RPBE gives a single Ni adatom on TiN(111) with 1 ML of F occupying the sites of the next N layer (unreacted with the surface) (remark: the same calculation in r2SCAN+rVV10 missed its lab check; rests on an intact structure that is metastable against reacting with the surface; an idealized termination) an adatom adsorption energy vs. free atom, sign chosen so that positive means bound of 0.82 eV.